Calculated properties

1. Be2Ge2PSbAs2 in C2: GAM hole mass (harmonic mean over directions) 0.151 m_e, shear modulus (Hill average) 50.70 GPa, Young's modulus (Hill average) 119.1 GPa, highest zone-centre vibration of the computed cell 531.5 cm⁻¹, Poisson's ratio (Hill average) 0.174, longitudinal speed of sound in a polycrystal 5.333 km/s
2. monoclinic Pt2S2Se4Zr in Cm, 2D sheet, 2 layers: r2SCAN+D3(BJ) hole mass (harmonic mean over directions) 2.536 m_e
3. trigonal Cl6LiPbRb in P312: DFT (PBEsol) (remark: doubtful) hole mass (harmonic mean over directions) 2.596 m_e
4. rhombohedral AsAu3CsRb2Sb in R3m: r2SCAN meta-GGA hole mass (harmonic mean over directions) 0.564 m_e, shear modulus (Hill average) 8.67 GPa, Young's modulus (Hill average) 22.75 GPa, energy of mixing from CsRb2Au3As2 and CsRb2Au3Sb2 in the R-3m structure 1.700 meV/atom, Poisson's ratio (Hill average) 0.313, longitudinal speed of sound in a polycrystal 2.156 km/s
5. Mg2SnGeO6 in C2/m: DFT (PBEsol) (remark: doubtful) hole mass (harmonic mean over directions) 1.949 m_e
6. trigonal GeIKO6 in P312: TM (remark: doubtful) hole mass (harmonic mean over directions) 4.985 m_e
7. monoclinic ordered Sr2Mg0.5Zn0.5SbAs in Cm: DFT (PBEsol) hole mass (harmonic mean over directions) 0.273 m_e, energy of mixing from Sr4MgZnSb4 and Sr4MgZnAs4 in the Cm structure -0.716 meV/atom
8. CsRb2K2LiBi2 in R-3m: AM05 (remark: doubtful: the gap is so narrow that the bands may be inverted) hole mass (harmonic mean over directions) 0.892 m_e